Computed values

Compound  Space group  Case  Method  Remark  Result  observed
SnTiFeO<sub>6</sub>  P2, No. 3  -  r2SCAN+U+rVV10  -  largest atomic magnetic moment 3.94 Bohr magnetons; magnetization 0.00 T; lowest energy among non-FM spin configurations, referenced to FM -113 meV per magnetic atom  -
Os<sub>3</sub>TaZr<sub>3</sub>Si<sub>2</sub>  P-62m, No. 189  -  r2SCAN  -  V/N 17 Å³/atom  -
WVCoN<sub>4</sub>  C222<sub>1</sub>, No. 20  -  r2SCAN  the magnetic order is undecided  net spin moment 0.3 μ_B/atom  -
WScO<sub>3</sub>  R-3, No. 148  -  r2SCAN+U  -  largest atomic magnetic moment 1.45 Bohr magnetons; magnetization 0.00 T; lowest energy among non-FM spin configurations, referenced to FM -278 meV per magnetic atom  -
Ti2FeCoSi  P1  -  r2SCAN  -  V/N 13 Å³/atom  -
Si4CN4  Pna21  no spin  r2SCAN  -  V/N 11 Å³/atom  -
L12 Fe3Pd  Pm-3m  u: 7.0, double counting: fixed, bands: r2scan, kelvin: 600  r2SCAN+DMFT at 600 K with U = 7 eV and a fixed double counting  -  magnetic-ion share of the DMFT DOS at the gap edge where that share is smaller (0 if gapless or if a wide band sets the gap) 0.00 %  -
Ru<sub>4</sub>Nb<sub>5</sub>B  C2/m, No. 12  -  r2SCAN  -  V/N 15 Å³/atom  -
MnMoTeO6  P21212  -  r2SCAN  -  compression modulus 56 GPa  -
Sc3Pt4In  Pmma  (001) surface  r2SCAN  -  E<sub>surf</sub> 1.2 J/m2  -
MnNiF<sub>4</sub>  I4<sub>1</sub>md, No. 109  -  r2SCAN+U  -  net spin moment 0.0 μ_B/atom  -
NbP<sub>2</sub>Se<sub>7</sub>  Cmce, No. 64  -  r2SCAN+rVV10  -  density ρ 4.52 g/cc; energy relative to the most stable decomposition products 22 meV atom⁻¹; cohesive energy (E<sub>coh</sub>) 3.61 eV/atom  -
ZnAlPO  P2  -  r2SCAN+rVV10  -  net spin moment 0.0 μ_B/atom  -
Er2Y2Fe2NiCuC4  P-4m2  -  r2SCAN  -  density ρ 7.18 g/cc; energy relative to the most stable decomposition products 25 meV atom⁻¹; total density of states (TDOS) at E<sub>F</sub> 0.25 per eV per atom  -
Al3Sn2F17  C2/c  -  r2SCAN  -  V/N 14 Å³/atom  -
Ti3B  Pmn21  -  r2SCAN  -  net spin moment 0.0 μ_B/atom  -
FeNaO<sub>2</sub>  R32, No. 155  -  r2SCAN  -  G 23 GPa; elastic modulus (E) 62 GPa  -
Au<sub>2</sub>Ni<sub>2</sub>Se<sub>5</sub>  R-3m, No. 166  -  r2SCAN+rVV10  -  net spin moment 0.0 μ_B/atom  -
Mn<sub>2</sub>Sr<sub>4</sub>NCl<sub>9</sub>  I-42m, No. 121  -  r2SCAN+U+rVV10  -  V/N 26 Å³/atom  -
F2 Mo1 O4 Ti1  P1  -  HSE06  -  calculated minimum direct band gap 4.05 eV  -
MnFe3PdB4  P42mc  -  r2SCAN  -  largest atomic magnetic moment 2.90 Bohr magnetons; magnetization 0.00 T; absolute value of the spin polarization at E<sub>F</sub> 0.00 %; lowest energy among non-FM spin configurations, referenced to FM -29 meV per magnetic atom  -
Al<sub>4</sub>CrC<sub>4</sub>  P6<sub>3</sub>/mmc, No. 194  double counting: fixed, bands: r2scan, kelvin: 600  r2SCAN+DMFT at 600 K with a fixed double counting, paramagnetic  -  band gap of the paramagnetic state from DMFT 0.0 eV; max. long-lived local moment m<sub>z</sub> (DMFT, PM phase) 0.69 Bohr magnetons; max. local √⟨m_z²⟩ (DMFT) 2.00 Bohr magnetons  -
TiC  P63/mmc  -  r2SCAN  -  density ρ 4.76 g/cc; cohesive energy (E<sub>coh</sub>) 6.90 eV/atom; total density of states (TDOS) at E<sub>F</sub> 0.187 per eV per atom  TiC (B1, Fm-3m): cohesive energy = 1370 kJ/mol; TiC (fcc, Fm-3m): density = 4.93 g/cm³
CuMgNiCoSe4  P3m1  -  r2SCAN+rVV10  -  net spin moment 0.3 μ_B/atom  -
Tl2CuF6  I-4m2  -  HSE06  -  calculated minimum direct band gap 3.76 eV; density ρ 6.23 g/cc; energy relative to the most stable decomposition products 47 meV atom⁻¹  -
Zn<sub>5</sub>O<sub>4</sub>  R-3m, No. 166  -  r2SCAN  -  ΔE<sub>f</sub> -1.3 eV/atom  -
Mg<sub>2</sub>Cu<sub>2</sub>O<sub>3</sub>  Pmn2<sub>1</sub>, No. 31  -  r2SCAN  -  largest atomic magnetic moment 0.57 Bohr magnetons; magnetization 0.00 T; absolute value of the spin polarization at E<sub>F</sub> 0.00 %; lowest energy among non-FM spin configurations, referenced to FM -92 meV per magnetic atom  -
TaCu<sub>2</sub>O<sub>4</sub>  Ccc2, No. 37  -  r2SCAN  -  calculated bandgap energy 0.5 eV  -
BaC<sub>2</sub>  R-3m, No. 166  -  r2SCAN  the magnetic order is undecided  largest atomic magnetic moment 0.04 Bohr magnetons; magnetization 0.03 T; absolute value of the spin polarization at E<sub>F</sub> 35 %  -
PbTiO4  P21/c  -  r2SCAN+rVV10  -  calculated bandgap energy 1.5 eV  -
Be<sub>2</sub>SiSe<sub>4</sub>  I-4, No. 82  -  HSE06  -  calculated minimum direct band gap 2.86 eV  -
PdInF5  C2/c  -  r2SCAN  -  density ρ 5.15 g/cc; energy relative to the most stable decomposition products 87 meV atom⁻¹; cohesive energy (E<sub>coh</sub>) 3.68 eV/atom  -